DFT results

According to HSE06 ΔSCF on r2SCAN+rVV10 geometries, an O atom (in C7H5O2Ru; bonded to C; one of 2 alike) of the adsorbed product of the step O-H* + RuCpEt(CO)2 → O-Ru(C5H5)(CO)2* + C2H6 on (101) face of alpha-cristobalite SiO2 carrying 4.9 hydroxyls per square nanometre as single silanols (adsorption density 0.61 nm⁻²) (remark: its lab check passed, but had no case like this; the product may have lower forms) has an EB(O 1s) (adsorbate-free surface E_vac = 0, calibrated to one experimental line) of 539.68 eV and a ΔBE(O 1s) vs. the substrate peak of 1.73 eV.